[a mean-field microkinetic model on rev-vdW-DF2 (worse than guessing on published processes)] thermally activated (plasma-free) ALD of TiN on TiN(100) exposing both N and Ti, half-cycles in the order Ti(CH3)Cl3, NH3, doses: 10 Pa for 2 s then 100 Pa for 10 s, with 5 s purges (remark: this model missed its lab check; the model lacks some of a nitride's states, so a lack of growth may be false; growth from the precursor alone may be false; the model has no sink for the precursor's carbon, so any that stays limits growth; no growth of TiN; that may be false, as this functional puts deposition too far uphill): net GPC (N, 100 °C) = 0.00 atoms/nm², net GPC (Ti, 100 °C) = 0.00 atoms/nm², net GPC (N, 200 °C) = 0.00 atoms/nm², net GPC (Ti, 200 °C) = 0.00 atoms/nm², net GPC (N, 300 °C) = 0.00 atoms/nm², net GPC (Ti, 300 °C) = 0.00 atoms/nm²